Calculated properties

Compound; System; Theory; Remark; Result
interstitial H at the coincidence interface of Si-terminated CoSi2(111) with bcc Ta(110); one solute atom per 1.22 nm², matched at 5:8 surface cells, rotated by 24.7°, Ta strained by 0.5% and -1.5%; DFT-PBEsol; "the same calculation in r2SCAN missed its lab check; an idealized interface, with no sites tried inside the Ta; the conductor would break within itself first"; Rice-Wang change in the work of separation per solute atom (negative if embrittling) (solute on the Ta fracture surface) -0.65 eV
O atom at the [1-210]-axis symmetric tilt grain boundary on the (10-11) plane of hcp Ru; one solute atom per 0.66 nm²; DFT-r2SCAN; only its sign was checked against measurements; "Rice-Wang change in the work of separation per solute atom (negative if embrittling) (solute left where the cleavage finds it) -3.15 eV; change in the work of separation per area (solute left where the cleavage finds it) -0.77 J/m²"
N at the coincidence interface of Cu(111) with N-terminated WC-type TaN(0001); one solute atom per 0.66 nm², matched at 4:3 surface cells, rotated by 30°, TaN strained by -0.6% and -0.6%; DFT-r2SCAN; "this method missed its lab check; an idealized interface, with no sites tried inside the TaN; the fracture surfaces are metastable"; "Rice-Wang change in the work of separation per solute atom (negative if embrittling) (solute on the TaN fracture surface) -0.90 eV; change in the work of separation per area (solute on the TaN fracture surface) -0.22 J/m²"
O solute atom in the Σ9 (114)/[1-10] symmetric tilt GB of face-centred cubic Ir; one solute atom per 1.25 nm²; DFT-r2SCAN; "only its sign was checked against measurements; the parted cell's thin grains changed as it relaxed"; "Rice-Wang change in the work of separation per solute atom (negative if embrittling) (solute left where the cleavage finds it) -1.27 eV; change in the work of separation per area (solute left where the cleavage finds it) -0.16 J/m²"
interstitial F at the coincidence interface of Si-terminated CoSi2(111) with Si-terminated 3C-SiC(111); one solute atom per 1.10 nm², matched at 9:13 surface cells, rotated by 13.9°, SiC strained by 1.5% and 1.5%; DFT-PBEsol; "the same calculation in r2SCAN missed its lab check; an idealized interface, with no sites tried inside the SiC; includes a transfer of charge that parted faces wouldn't have"; Rice-Wang change in the work of separation per solute atom (negative if embrittling) (solute on the SiC fracture surface) -3.29 eV
O at the Σ19 (331)[1-10] symmetric tilt grain boundary in fcc Cu; one solute atom per 1.11 nm²; RPBE; only its sign in r2SCAN was checked against measurements; Rice-Wang change in the work of separation per solute atom (negative if embrittling) (solute at its most stable site on either fracture surface) -1.19 eV
Sc solute atom at the Σ9 (114) symmetric tilt grain boundary about the [1-10] axis in body-centred cubic Mo; one solute atom per 0.84 nm²; RPBE; only its sign in r2SCAN was checked against measurements; Rice-Wang change in the work of separation per solute atom (negative if embrittling) (solute at its most stable site on either fracture surface) -0.10 eV
Cu at the coincidence-site-lattice interface Ru(0001)/bcc Ta(110); one solute atom per 0.76 nm², matched at 6:5 surface cells, rotated by 19.5°, Ta strained by 0.2% and -1.8%; DFT-PBEsol; "the same calculation in r2SCAN missed its lab check; an idealized interface, with no sites tried inside the Ta; the conductor would break within itself first"; Rice-Wang change in the work of separation per solute atom (negative if embrittling) (solute on the Ru fracture surface) -0.43 eV